rVV10 gives a neutral Ta interstitial in TaSnPt2Se8 in Pm (24-atom cell) an electronic density of states near the Fermi level (within about 0.4 eV) of 0.403 states/eV per atom.